{"formula": "orthorhombic Pb2BiTaO6", "sg": "Amm2", "case": "under biaxial strain of -2.25% in the (001) plane", "xc": "PBE", "theoretical smallest direct gap [eV]": 1.732}
{"formula": "hexagonal MoC2", "sg": "P6_222", "xc": "PET-OMat-S (machine-learned potential)", "cell volume per atom [Å³ per atom]": 8.8}